First-principles data

Task: estimate the r²SCAN result for cobalt substituted for silicon at the coincidence interface joining the silicon-terminated (111) faces of CoSi2 and 3C-SiC (ground-state site, one antisite per 1.10 nm² of interface, 9:13 surface-cell match, rotation angle 13.9°, SiC under 1.5% and 1.5% in-plane strain) (remark: an idealized interface, with no sites tried inside the SiC).
Answer: shortest Co-Co distance from the antisite atom 2.34 Å, shortest Co-Si distance from the antisite atom 2.55 Å, Bader charge of the Co antisite atom 0.26 e, Hirshfeld magnetic moment of the Co antisite atom 1.81 μB and Voronoi volume of the Co antisite atom 13.4 Å³